DFT results

When rhombohedral Ge1 Te3 Y1 [R-3] is calculated with r²SCAN, the net magnetic moment μ is 0.0 μB/atom.
When cubic Pt1 S1 Si1 [P213] is calculated with HSE06, the net magnetic moment μ is 0.0 μB/atom.
When orthorhombic B2 Co1 Ru1 [Cmcm] is calculated with r²SCAN, the net magnetic moment μ is 0.0 μB/atom.
We ran PBEsol on cubic Cs2 F6 In1 Sn1 [Fm-3m] and found that its net magnetic moment μ is 0.0 μB/atom.
When hexagonal Al7 B18 [P6/mmm] is calculated with r²SCAN, the net magnetic moment μ is 0.0 μB/atom.
When orthorhombic Ga2 Ge2 S7 [Cmc21] is calculated with r²SCAN, the net magnetic moment μ is 0.0 μB/atom.
When rhombohedral B2 Cr1 O6 Sc1 [R-3] is calculated with r²SCAN (remark: the magnetic order is undecided), the net magnetic moment μ is 0.3 μB/atom.
When tetragonal Rb1 Sb2 Zn2 [I4/mmm] is calculated with r²SCAN, the net magnetic moment μ is 0.0 μB/atom.
When tetragonal Pd6 Y1 Zr1 [P4/mmm] is calculated with r²SCAN, the net magnetic moment μ is 0.0 μB/atom.
We ran r²SCAN on orthorhombic C4 Ru1 Sc3 [Immm] and found that its net magnetic moment μ is 0.0 μB/atom.
We ran vdW-DF-cx on As3Te4 [R-3m] and found that its net magnetic moment μ is 0.0 μB/atom.
We ran r²SCAN+U on monoclinic Ag3 Li1 Ni2 O6 [C2/m] and found that its net magnetic moment μ is 0.0 μB/atom.
We ran r²SCAN+U on monoclinic Na4 Ni1 O3 [C2/m] and found that its net magnetic moment μ is 0.0 μB/atom.
We ran r²SCAN+rVV10 on orthorhombic Mn3 S6 Sb2 [Cmc21] and found that its net magnetic moment μ is 0.0 μB/atom.
When cubic Al5 La3 O12 [Ia-3d] is calculated with HSE06, the net magnetic moment μ is 0.0 μB/atom.
When hexagonal As2 Nb3 Te1 [P-6m2] is calculated with r²SCAN, the net magnetic moment μ is 0.0 μB/atom.
When tetragonal Se1 Ta1 W1 [P4/nmm] is calculated with optB86b-vdW, the net magnetic moment μ is 0.0 μB/atom.
When rhombohedral Ca3 Sn1 Te4 [R-3m] is calculated with r²SCAN+rVV10, the net magnetic moment μ is 0.0 μB/atom.
When tetragonal Au1 Ca1 Si3 [I4mm] is calculated with r²SCAN, the net magnetic moment μ is 0.0 μB/atom.
When CaC2 [P63/mmc] is calculated with HSE06+D3, the net magnetic moment μ is 0.0 μB/atom.
When monoclinic Ba3Cr2O8 (barium chromate(V)) [C2/c] is calculated with r²SCAN+U (remark: the magnetic order is undecided), the net magnetic moment μ is 0.0 μB/atom.
We ran rev-vdW-DF2 on rhombohedral Bi2 Te4 Y1 [R-3m] and found that its net magnetic moment μ is 0.0 μB/atom.
We ran r²SCAN+rVV10 on tetragonal Be2 Cu1 Ga1 Te4 [I-4] and found that its net magnetic moment μ is 0.0 μB/atom.
When hexagonal Ba4 O12 Sn1 Ti2 Zr1 [P63mc] is calculated with HSE06, the net magnetic moment μ is 0.0 μB/atom.